[BLYP] Cu6In3Al2GaO12 [P-31m]: energy of mixing from Cu2InGaO4 and Cu2InAlO4 in the P-3m1 structure = -0.692 meV/atom